First-principles data

When Se(P) in HgPbP14 in No. 62 (position 8d, fractional coordinates 0.14, 0.05, 0.14, growth limit with the lowest E_form for this defect) is calculated with r2SCAN with HSE06 band edges (remark: further charges may be stable), the formation energy with Fermi level at valence band top (charge +1) is -0.26 eV, the formation energy with Fermi level at valence band top (charge 0) is 1.23 eV and the formation energy with Fermi level at valence band top (charge -1) is 2.69 eV.
When N(O) in Li3Zn2SbO6 in No. 12 (8j position, fractional coordinates 0.23, 0.34, 0.74, at the defect's most favourable allowed chemical potentials) is calculated with r2SCAN with HSE06 band edges, the formation energy with Fermi level in mid gap is 2.88 eV.
We ran r2SCAN+rVV10 on KIn2TaCl8 in No. 2 and found that its volume is 29.1 Å³ per atom.
We ran r2SCAN+rVV10 on a small electron polaron in Sr2MgSb2 in No. 36 (remark: no self-trapped carrier was found) and found that its trapping energy is 0.00 eV.